MACE-MPA-0 (machine-learned potential) gives neutral chromium on the phosphorus site (next to 1 Nb, 8 P and 5 W) in niobium tungsten chromium phosphide (NbW2CrP2) (P4mm, No. 99) (24-atom supercell, elemental reference states) a formation energy of 1.79 eV.
PBE+D3(BJ) gives Nb1 S5 Se1 W2 (Cm, No. 8) a lattice constant a of 12.13 Å, a lattice constant b of 3.228 Å, a lattice constant c of 9.576 Å, a density of 7.151 g/cm³, a mean distance to the nearest neighbour of 2.426 Å and a β of the conventional cell of 119.9 °.
revPBE gives the (11-20) surface of MgHgZnS3 (P3m1) (4.0 Å film) (remark: doubtful: it includes the strain energy of another functional's geometry) a surface energy of 0.21 J/m².
r²SCAN gives the (001) surface of FeSi-type ZrSb (8.4 Å thick) (remark: doubtful: it includes the strain energy of another functional's geometry) a surface energy of 1.07 J/m².
r²SCAN gives GeCSi6 (Cm) a mean distance from Ge to its 4 nearest neighbours of 2.307 Å and a mean distance from C to its 4 nearest neighbours of 2.046 Å.
LDA gives the (110) surface of L10 PdHg (12.7 Å thick) a mean distance to the nearest neighbour of 2.770 Å, a distance between the film's outermost nuclei of 10.85 Å and a shortest distance between two atoms of 2.700 Å.
r²SCAN gives the (010) surface of Ge3Si2C (Cm) (3.6 Å film) (remark: doubtful: it includes the strain energy of another functional's geometry) a surface energy of 0.87 J/m².
PBE predicts that the (10-11) surface of strontium cadmium arsenide (SrCd2As2) (P-3m1, No. 164) (6.8 Å thick) (remark: doubtful: it includes the strain energy of another functional's geometry) has a surface energy of 0.35 J/m².